DFT results

| Compound | Case | Theory | Remark | sum of the Bader charges of the atoms from the gas phase at the TS [e] | Overall Bader (AIM) charge on the atoms of gas-phase origin with the products adsorbed on the surface [e] |
|---|---|---|---|---|---|
| β-Si3N4(0001) with 6.0 NH2 and 6.0 NH per nm² | etch step (*N)2(*NH)SiF + NH3(g) → (*N)2SiF(NH2)···*NH2 (NH3 adding across the Si-N back bond (to *NH)), 1.50 nm² cell | r2SCAN+rVV10 | charges from the smooth valence density | -0.10 | -0.27 |
| α-quartz SiO2(0001) with 9.7 geminal silanols per nm² | etch step (*O)2SiF2 + CHF3(g) → (*O)SiF3 + *OCHF2 (CHF3 breaking the Si-O back bond), 1.44 nm² cell | r2SCAN+rVV10 | charges from the smooth valence density | -0.12 | -0.27 |